Calculated properties

crystal & symmetry & system & method & remark & result \\
\hline
ScClI2 & C2/m & sheet, 2 layers & rVV10 & - & energy of cleavage 0.2 J m-2 \\
ordered Mg$_{0.5}$Zn$_{0.5}$Zr$_{2}$ & #123 & (110)-oriented surface, d$_{slab}$ = 6.6 Å & LDA & - & electronic density of states near the Fermi level (within about 0.2 eV) 1.182 states/eV per atom \\
In$_{3}$GaTe$_{2}$Se$_{2}$ & - & 2D form & PBEsol & doubtful & ionization energy 5.6 eV \\
W5Mo2C7 & P-6m2 & - & rSCAN & - & electronic density of states near the Fermi level (within about 0.4 eV) 0.184 states/eV per atom \\
NbFeIr2 & P4/mmm & neutral Fe-on-Nb antisite, 32-atom cell & r2SCAN & - & electronic density of states near the Fermi level (within about 0.4 eV) 0.744 states/eV per atom; near-E$_{F}$ spin polarization -26.08 %; total spin moment m$_{s}$ of the cell 25.72 μ_B; largest on-site spin moment 3.340 μ_B \\
WAlO$_{4}$ & #65 & - & rMS-RPBEl & - & electronic density of states near the Fermi level (within about 0.4 eV) 0.188 states/eV per atom \\
L12 FePd$_{3}$ & #221 & (311)-oriented surface, d$_{slab}$ = 3.5 Å & PBEsol+DMFT & - & maximum dynamically screened moment of a d shell in the paramagnetic state 3.134 μ_B; largest instantaneous d-shell magnetic moment 3.209 μ_B \\
Mg$_{2}$Sc$_{3}$Hf & #123 & neutral missing magnesium atom (v$_\text{Mg}$), 24 atoms/cell & r2SCAN & - & electronic density of states near the Fermi level (within about 0.4 eV) 1.111 states/eV per atom \\